Calculations on ordered Zr0.125Ti0.875N (C2/m, #12) (-1% biaxial strain in the (001) plane) with AM05 yield a DOS near E_F (about ±0.4 eV) of 0.396 states/eV per atom.

Calculations on WTa2HfC4 (R3m, #160) (-3% biaxial strain in the (0001) plane) with LAK yield a DOS near E_F (about ±0.4 eV) of 0.274 states/eV per atom.

With AM05, we obtain for NbSiO4 (I41md) (on the lattice of SiGeO4) (remark: doubtful: a missing or small moment may come from starting with too little spin, or none) a DOS near E_F (about ±0.4 eV) of 0.328 states/eV per atom.

Calculations on ordered PtGe0.375Si0.625 (Pm, #6) with PBE yield a DOS near E_F (about ±0.4 eV) of 0.273 states/eV per atom.

Calculations on AlB5N3P3 (Amm2, #38) (at 1.5 GPa) with PBE+D3(BJ) (remark: doubtful) yield a DOS near E_F (about ±0.4 eV) of 0.131 states/eV per atom.

Calculations on Ta3CN2 (Pmm2) (-1.6% uniaxial strain along [100]) with PW91 yield a DOS near E_F (about ±0.4 eV) of 0.238 states/eV per atom.

Calculations on In4AuNi7 (P-6m2, #187) (at 16 GPa) with PBE yield a DOS near E_F (about ±0.4 eV) of 0.603 states/eV per atom.

With PBEsol, we obtain for ordered Ta0.75Nb0.25C (Cmmm, #65) a DOS near E_F (about ±0.4 eV) of 0.318 states/eV per atom and a ΔE relative to the I4/mmm configuration of -0.830 meV/atom.

Calculations on Sn2GeSiS8 (Cmm2) with PBEsol yield a DOS near E_F (about ±0.4 eV) of 0.204 states/eV per atom.

Calculations on Nb2SSe3 (P-6m2) (+1.5% biaxial strain in the (0001) plane, other dimensions held) with LDA (remark: doubtful) yield a DOS near E_F (about ±0.4 eV) of 0.723 states/eV per atom.

Calculations on Ni5Co4Fe2Mn (Pmm2, #25) with LDA yield a DOS near E_F (about ±0.4 eV) of 1.138 states/eV per atom, a spin polarisation in the vicinity of the Fermi level of -23.12 % and a highest spin moment of any atom of 2.666 μ_B.

Calculations on TaSi2C3 (P3m1, #156) (-0.8% biaxial strain in the (0001) plane) with rSCAN yield a DOS near E_F (about ±0.4 eV) of 0.194 states/eV per atom.

With PW91, we obtain for Ru3O4 (I4_1/amd, #141) (on the lattice of Fe3O4) a DOS near E_F (about ±0.4 eV) of 0.962 states/eV per atom.

With LDA, we obtain for Co6Nb7 μ phase a DOS near E_F (about ±0.4 eV) of 1.119 states/eV per atom.

With PBE, we obtain for Mn2NiPd (P4/mmm) a DOS near E_F (about ±0.4 eV) of 0.673 states/eV per atom and a highest spin moment of any atom of 3.454 μ_B.

With PBEsol, we obtain for TaNbAl4 (P2) a DOS near E_F (about ±0.4 eV) of 0.597 states/eV per atom.

With optB86b-vdW, we obtain for V3CrO8 (Cmmm) (+1.5% biaxial strain in the (001) plane) a DOS near E_F (about ±0.4 eV) of 0.465 states/eV per atom, a spin polarisation in the vicinity of the Fermi level of 58.84 % and a highest spin moment of any atom of 2.393 μ_B.

Calculations on Pt3NbSSe7 (Pm, #6) with PBE yield a DOS near E_F (about ±0.4 eV) of 0.353 states/eV per atom.

Calculations on In4Ag6AuNi (Cm, #8) (+2% biaxial strain in the (010) plane, other dimensions held) with rev-vdW-DF2 yield a DOS near E_F (about ±0.4 eV) of 0.369 states/eV per atom.

With PBE+D3, we obtain for Sn6C5Ge (P3m1, #156) (at 8 GPa) a DOS near E_F (about ±0.4 eV) of 0.150 states/eV per atom.

With PBE, we obtain for W12TaMo (P-1) a DOS near E_F (about ±0.4 eV) of 0.436 states/eV per atom.

Calculations on VTi2WSe8 (Cmm2, #35) with r²SCAN+rVV10 yield a DOS near E_F (about ±0.4 eV) of 0.503 states/eV per atom, a spin polarisation in the vicinity of the Fermi level of 52.46 % and a highest spin moment of any atom of 1.918 μ_B.

With GFN1-xTB (tight binding), we obtain for Mo2WTaS8 (P3m1, #156) a DOS near E_F (about ±0.4 eV) of 0.227 states/eV per atom, a G_Hill of 26.30 GPa, an isotropic Young's modulus in the Voigt–Reuss–Hill (VRH) scheme of 68.54 GPa, an elastic stiffness constant C11 of 162.9 GPa, an elastic stiffness constant C12 of 44.24 GPa and an elastic stiffness constant C13 of 13.08 GPa.

With PBE, we obtain for Ti3NbO8 (C222, #21) (+1% biaxial strain in the (001) plane) (remark: doubtful) a DOS near E_F (about ±0.4 eV) of 0.354 states/eV per atom and a spin polarisation in the vicinity of the Fermi level of 25.55 %.